{"formula": "Co₇RhW", "sg": "Imm2", "xc": "r2SCAN+rVV10", "magnetic moment per atom [Bohr magnetons per atom]": 1.2}
{"formula": "NpAu2Si2", "sg": "I4/mmm", "xc": "DFT (LDA)", "magnetic moment per atom [Bohr magnetons per atom]": 0.8}
{"formula": "Al₁₂Cr", "case": "(001) thin film, slab thickness of about 8 Å", "xc": "HSEsol", "magnetic moment per atom [Bohr magnetons per atom]": 0.2}
{"formula": "Au₃Mn", "case": "(0001) thin film, ~9 Å thick, outermost Au replaced by Cu", "xc": "DFT (r2SCAN)", "magnetic moment per atom [Bohr magnetons per atom]": 1.2}
{"formula": "AlO₄Os", "sg": "P2₁/c", "xc": "DFT (PBEsol)", "magnetic moment per atom [Bohr magnetons per atom]": 0.1}
{"formula": "(001)-oriented CrB-type BMn surface", "case": "13.2 Å thick", "xc": "r2SCAN+rVV10", "magnetic moment per atom [Bohr magnetons per atom]": 1.1}
{"formula": "Cr₂N₅Zr₃", "sg": "C2/m", "xc": "hybrid DFT (HSE06)", "magnetic moment per atom [Bohr magnetons per atom]": 0.4}
{"formula": "(100)-oriented Co₂PtSi₂ surface", "sg": "P4/mbm", "case": "9.9 Å thick", "xc": "hybrid DFT (HSE06)", "magnetic moment per atom [Bohr magnetons per atom]": 0.4}
{"formula": "(110)-oriented Co₃Mn₄Ni surface", "sg": "P4/mmm", "case": "6.0 Å thick", "xc": "hybrid DFT (HSE06)", "magnetic moment per atom [Bohr magnetons per atom]": 2.7}
{"formula": "(100)-oriented EuF₇Sn surface", "sg": "P2₁", "case": "11.8 Å thick", "xc": "DFT (PBEsol)", "magnetic moment per atom [Bohr magnetons per atom]": 0.7}
{"formula": "MnV2Co4Ga", "sg": "I4mm", "xc": "GAM", "magnetic moment per atom [Bohr magnetons per atom]": 1.0}
{"formula": "BaMnAs2O8", "sg": "C2/m", "case": "(100) surface, 8.1 Å film", "xc": "hybrid DFT (HSE06)", "remark": "not the ground state", "magnetic moment per atom [Bohr magnetons per atom]": 0.1}
{"formula": "As₂EuRu₂", "case": "(101) thin film, ~8 Å thick, outermost As replaced by Si", "xc": "DFT (r2SCAN)", "magnetic moment per atom [Bohr magnetons per atom]": 1.4}
{"formula": "Heusler Co₂GaTa", "xc": "DFT (LDA)", "magnetic moment per atom [Bohr magnetons per atom]": 0.3}
{"formula": "(311)-oriented Cr surface", "sg": "Im-3m", "case": "3.8 Å thick", "xc": "DFT (PBEsol)", "remark": "doubtful", "magnetic moment per atom [Bohr magnetons per atom]": 0.4}
{"formula": "(10-11)-oriented CuNi surface", "sg": "R-3m", "case": "6.4 Å thick", "xc": "DFT (r2SCAN)", "magnetic moment per atom [Bohr magnetons per atom]": 0.4}
{"formula": "(010)-oriented Cu₃GeO₄ surface", "sg": "Pmn2₁", "case": "10.9 Å thick", "xc": "DFT (r2SCAN)", "magnetic moment per atom [Bohr magnetons per atom]": 0.1}
{"formula": "IrMnTi₄", "sg": "P4/mmm", "xc": "hybrid DFT (HSE06)", "magnetic moment per atom [Bohr magnetons per atom]": 0.1}
{"formula": "Cd₆MnNi", "sg": "P4/mmm", "xc": "DFT (r2SCAN)", "magnetic moment per atom [Bohr magnetons per atom]": 0.5}
{"formula": "FeIr₂Rh", "sg": "I-4m2", "xc": "optB88-vdW", "magnetic moment per atom [Bohr magnetons per atom]": 0.8}
{"formula": "Fe₁₃Ir₃", "sg": "P4/mmm", "xc": "DFT (PBEsol)", "magnetic moment per atom [Bohr magnetons per atom]": 2.2}
{"formula": "Mo2VSe5Te", "sg": "Cm", "xc": "r2SCAN+D3(BJ)", "magnetic moment per atom [Bohr magnetons per atom]": 0.1}
{"formula": "(010)-oriented C₂N₂Ti₅V₃ surface", "sg": "Cm", "case": "6.8 Å thick", "xc": "DFT (r2SCAN)", "magnetic moment per atom [Bohr magnetons per atom]": 0.4}
{"formula": "CoGa₅Ir₆", "sg": "Immm", "xc": "hybrid DFT (HSE06)", "magnetic moment per atom [Bohr magnetons per atom]": 0.2}